Within r2SCAN, α-quartz SiO2 [P3121] is found to have a net magnetization of 0.00 μ_B/atom.
Ti6IrNbO16 [C2/m] was studied in r2SCAN, where its density equals 5.39 g/cc, its E_compound − E_competing phases equals 32 meV/atom and its cohesion energy equals 6.60 eV per atom.
A (11-22)-oriented surface of As₂O₆Pb [#162] was studied in r2SCAN, where its surface energy equals 0.56 J m⁻².
A (101)-oriented surface of AgCdHgInS₄ [#82] was studied in r²SCAN+rVV10 (remark: may be polar), where its surface energy equals 0.61 J m⁻².
BaSrF (barium strontium fluoride) [#129] was studied in r2SCAN, where its average volume per atom equals 40.5 Å³ per atom.
CuFe6Ga2Ge2Te6 [P-3m1] (double counting: fixed, bands: r2scan, kelvin: 600, wavelength: 5000) was studied in r²SCAN+DMFT at 600 K with no U on the anions and a fixed double counting, paramagnetic, from the conductivity under 0.5 eV, where its effective plasma frequency ωp from the DMFT optical spectral weight below 0.5 eV equals 2.38 eV.
Within perturbation theory (r²SCAN), CsInAs₄ (cesium indium arsenide) [#5] (temperature: 600, bands: hse06, carriers: electrons, doping: 19) is found to have an ε∞ used in AMSET of 8.0.
A (110)-oriented surface of thiospinel CoRh₂S₄ was studied in r²SCAN+rVV10, where its surface energy equals 1.41 J m⁻².
Within Meep, on r²SCAN, WMoAl₂B₂ (tungsten molybdenum aluminum boride) [#38] is found to have a wire-grid extinction ratio (ER) at λ = 365 nm of 62.5 dB and a wire-grid polarizer transmittance at 365 nm of 58 %.
YRuSi₃ (yttrium ruthenium silicide) [#107] was studied in PBEsol with the coupling to phonons, where its Sommerfeld coefficient equals 7.02 mJ/(mol K²).
Within r2SCAN, AsO₄Y [#14] is found to have a net magnetization of 0.00 μ_B/atom.
RuPt5 [P4/mmm] was studied in Meep, on r²SCAN, where its wire-grid extinction ratio (ER) at λ = 193 nm equals 10.6 dB and its wire-grid polarizer transmittance at 193 nm equals 23 %.
Within r2SCAN, the Ru-Rh-Be-Al compound RuRh₃Be₁₆Al₄ [#156] is found to have a r2SCAN resistivity of a square wire of width 8 nm at 300 K of 44.7 μΩ-cm.
Within Boltzmann equation in PET-MAD, on a structure that the potential relaxed and DFT didn't, AuAcO₂ (gold actinium oxide) [#166] (temperature: 300) is found to have a relative weight of the Wigner coherence term in κ_lat at 300 K (BTE with an ML interatomic potential) of 0.94 %, a four-phonon scattering fraction for heat-carrying phonons at 300 K (BTE, MLIP) of 12.2 %, a Λ at κ_cum/κL = 0.5 (MLP-based phonon BTE, 300 K) of 92.2 nm, an a-axis lattice thermal conductivity at 300 K (BTE, machine-learned potential) of 10.14 W/(m·K), a BTE-calculated LTC along the b axis at 300 K using a machine-learning force field (MLFF) of 10.14 W/(m·K) and a phonon thermal conductivity along the c axis at 300 K from the BTE with an ML potential of 13.54 W/(m·K).
AgScV₂Te₄ (silver scandium vanadium telluride) [#160] was studied in Boltzmann equation in r²SCAN (remark: without scattering by spins), where its anisotropy factor κ_lat(max)/κ_lat(min) at T = 300 K from the BTE with the r2SCAN meta-GGA equals 1.75, its minimum principal component of κph(300 K) from the BTE at the r²SCAN level equals 0.69 W/(m·K) and its mean κ_lat at T = 300 K obtained by solving the phonon Boltzmann equation with r2SCAN force constants equals 1.04 W/(m·K).
Ba₂Br₆Fe₄O₁₀PbSr₄ [#115] (carriers: holes) was studied in HSE06 with spin-orbit coupling where it matters, at 300 K (remark: without spin-orbit coupling), where its hole density-of-states effective mass (HSE06) equals 0.74 m_e.